Crystal	Space group	System	Method	Remark	Ionization potential (IP) [eV]
CsNdO2	#194	(11-20) facet, top layer CsNdO2, then CsNdO2, from the bulk band edges	HSE06 hybrid DFT	4f levels left out	3.65
C14H12N4PbS2	#7	(100) facet, top layer S (out of HS), then a half layer of C, N and Pb, from the bulk band edges	HSE06 hybrid DFT	-	7.07